CsTe2O6 in Fd-3m / DFT-r2SCAN / real permittivity ε′ at 633 nm: -0.45 / ε″(633 nm): 0.89
alpha-Ce in Fm-3m / DFT-r2SCAN / real permittivity ε′ at 633 nm: -15 / ε″(633 nm): 45